Computed values

a mean-field microkinetic model on RPBE//rev-vdW-DF2 (worse than guessing on published processes) predicts that thermal ALD of CoSi2 on Si-terminated CoSi2(111) from Co(iPr-amd)2, then SiCl4, then H2 (doses: 10 Pa for 2 s then 100 Pa for 10 s then 100 Pa for 10 s, with 5 s purges, iPr-amd: N,N'-diisopropylacetamidinate) (remark: this model missed its lab check; growth from the precursor alone may be false; the precursor already loosens a ligand as it lands; the model has no sink for the precursor's carbon, so any that stays limits growth; the precursor may be bound too weakly, as this method favours another spin; saturation is unsure, as dense layers rebuild the surface; no growth of CoSi2; that may be false, as this functional puts deposition too far uphill) has a net Co growth per cycle (100 °C) of 0.00 atoms/nm², a net Si growth per cycle (100 °C) of 0.00 atoms/nm², a net Co growth per cycle (200 °C) of 0.00 atoms/nm², a net Si growth per cycle (200 °C) of 0.00 atoms/nm², a net Co growth per cycle (300 °C) of 0.00 atoms/nm² and a net Si growth per cycle (300 °C) of 0.00 atoms/nm².

a mean-field microkinetic model on rev-vdW-DF2 (worse than guessing on published processes) gives AB-type thermal ALD of CoSi (A = CoCp(CO)2, B = SiH₄) on mixed Co/Si-terminated CoSi(100) (doses: 10 Pa for 2 s then 100 Pa for 10 s, with 5 s purges) (remark: this model missed its lab check; growth from the precursor alone may be false; the model has no sink for the precursor's carbon, so any that stays limits growth; self-limited growth, off the film's composition, with solid SiC favoured) a net Co growth per cycle (400 °C) of 0.17 atoms/nm² and a net Si growth per cycle (400 °C) of 0.35 atoms/nm².